Q: What does LAK on r2SCAN geometries give for a Ga atom (bonded to 4 O; 2.40 Å from the defect) at an O vacancy holding two H (charge +2; as one H on metal and a hydroxyl; the missing O was bonded to 1 In, 1 Ga and 1 Zn; nearest metals Zn at 1.9 Å, Ga at 1.9 Å, In at 2.3 Å, Ga at 3.3 Å and In at 3.7 Å) in amorphous In-Ga-Zn oxide (In:Ga:Zn = 3:2:1) (remark: such values missed their lab check; a learned potential made the glass)?
A: The ⁷¹Ga QCC (C_Q) is -19.7 MHz.

Task: estimate the HSE06 on r2SCAN geometries result for a Ga atom (bonded to 5 O; 3.26 Å from the defect) at an O vacancy holding two H (charge 0; as two H on metals; the missing O was bonded to 3 Ga; nearest metals Ga at 1.8 Å, Ga at 2.1 Å, Ga at 2.2 Å, Ga at 3.1 Å and Zn at 3.4 Å) in amorphous Ga-Zn-O with Ga:Zn = 5:1 (remark: such values missed their lab check; a learned potential made the glass).
Answer: ⁷¹Ga QCC (C_Q) -13.3 MHz

Q: What does LAK on r2SCAN geometries give for a Ga atom (bonded to 4 O; 3.18 Å from the defect) at interstitial H (charge -1; as a hydroxyl; nearest metals Ga at 2.5 Å, Ga at 2.6 Å, Ga at 3.1 Å, Ga at 3.1 Å and Ga at 3.2 Å) in amorphous-phase Ga2O3 (remark: such values missed their lab check; a learned potential made the glass; metals trap two of the electrons; includes a lasting rearrangement of the glass)?
A: The ⁷¹Ga QCC (C_Q) is 14.3 MHz.

Q: What does HSE06 on r2SCAN geometries give for a Ga atom (bonded to 4 O; 3.10 Å from the defect) at interstitial H (charge -1; as a hydroxyl; nearest metals Ga at 2.3 Å, Zn at 2.4 Å, Zn at 2.7 Å, In at 2.8 Å and Ga at 2.8 Å) in amorphous In-Ga-Zn-O (In:Ga:Zn = 1:3:2) (remark: such values missed their lab check; a learned potential made the glass; metals trap two of the electrons, and in HSE06 such forms are almost never as stable as charge +1; includes a lasting rearrangement of the glass)?
A: The ⁷¹Ga QCC (C_Q) is 12.0 MHz.

Q: What does HSE06 on r2SCAN geometries give for a Ga atom (bonded to 4 O; 3.53 Å from the defect) at an O vacancy with one H 3.4 Å away (charge +1; as H on metal; the missing O was bonded to 1 In and 3 Ga; the metals nearest to the vacant site are Ga at 1.8 Å, Ga at 2.0 Å, Ga at 2.2 Å, In at 2.7 Å and Ga at 3.3 Å) in amorphous In-Ga-O with In:Ga = 1:2 (remark: such values missed their lab check; a learned potential made the glass)?
A: The ⁷¹Ga QCC (C_Q) is 27.5 MHz.

Q: What does r2SCAN with semicore states give for a Ga atom (bonded to 4 O at 1.83 to 1.88 Å) in amorphous Ga-Zn-O with Ga:Zn = 2:1 (undefected host, quenched structure no. 5) (remark: such values missed their lab check; a learned potential made the glass)?
A: The ⁷¹Ga QCC (C_Q) is 10.9 MHz.

Q: What does r2SCAN give for a Ga atom (bonded to 4 O; 3.88 Å from the defect) at an O vacancy (charge +2; the missing O was bonded to 3 Ga; nearest metals Ga at 1.8 Å, Ga at 2.3 Å, Ga at 2.4 Å, Ga at 2.5 Å and In at 3.5 Å) in amorphous In-Ga oxide (In:Ga = 1:5) (remark: such values missed their lab check; a learned potential made the glass)?
A: The ⁷¹Ga QCC (C_Q) is 29.5 MHz and the asymmetry parameter η of the electric field gradient tensor is 0.59.

Q: What does LAK on r2SCAN geometries give for a Ga atom (bonded to 4 O; 2.64 Å from the defect) at an O vacancy holding two H (charge +2; as one H on metal and a hydroxyl; the missing O was bonded to 2 Ga and 1 Zn; nearest metals Ga at 1.9 Å, Ga at 2.2 Å, Zn at 2.6 Å, Ga at 3.0 Å and Ga at 3.6 Å) in amorphous In-Ga-Zn-O (In:Ga:Zn = 1:4:1) (remark: such values missed their lab check; a learned potential made the glass)?
A: The ⁷¹Ga QCC (C_Q) is 11.5 MHz.

Q: What does LAK on r2SCAN geometries give for a Ga atom (bonded to 6 O; 3.80 Å from the defect) at an O vacancy (charge 0; the missing O was bonded to 4 In; nearest metals In at 1.6 Å, In at 2.2 Å, In at 2.2 Å, In at 2.6 Å and In at 3.6 Å) in amorphous In-Ga-O with In:Ga = 2:1 (remark: such values missed their lab check; a learned potential made the glass)?
A: The ⁷¹Ga QCC (C_Q) is -15.9 MHz.

Task: estimate the HSE06 on r2SCAN geometries result for a Ga atom (bonded to 5 O; 3.55 Å from the defect) at an O vacancy holding one H (charge -1; as H on metal; the missing O was bonded to 2 In and 2 Ga; nearest metals In at 1.6 Å, In at 2.1 Å, Ga at 2.2 Å, Ga at 2.3 Å and Zn at 3.4 Å) in amorphous In-Ga-Zn-O (In:Ga:Zn = 2:3:1) (remark: such values missed their lab check; a learned potential made the glass; metals trap two of the electrons, and in HSE06 such forms are almost never as stable as charge +1).
Answer: ⁷¹Ga QCC (C_Q) -20.0 MHz

Task: estimate the LAK on r2SCAN geometries result for a Ga atom (bonded to 4 O at 1.87 to 1.94 Å) in amorphous In-Ga-Zn-O (In:Ga:Zn = 2:1:3) (undefected host, quenched structure no. 4) (remark: such values missed their lab check; a learned potential made the glass).
Answer: ⁷¹Ga QCC (C_Q) 18.1 MHz

Q: What does r2SCAN give for a Ga atom (bonded to 4 O; 1.83 Å from the defect) at an O vacancy with one H 4.4 Å away (charge +1; as H on metal; the missing O was bonded to 2 Ga and 1 Zn; the metals nearest to the vacant site are Ga at 1.8 Å, Ga at 2.0 Å, Zn at 2.7 Å, Zn at 2.9 Å and Zn at 3.2 Å) in amorphous InGaZnO4 (cooled at 3 K/ps) (remark: such values missed their lab check; a learned potential made the glass)?
A: The ⁷¹Ga QCC (C_Q) is 26.8 MHz and the asymmetry parameter η of the electric field gradient tensor is 0.46.

Q: What does LAK on r2SCAN geometries give for a Ga atom (bonded to 4 O at 1.81 to 1.95 Å) (the higher in coupling of 2 such) in amorphous Ga-Zn-O with Ga:Zn = 1:1 (undefected host, quenched structure no. 5) (remark: such values missed their lab check; a learned potential made the glass)?
A: The ⁷¹Ga QCC (C_Q) is 25.9 MHz.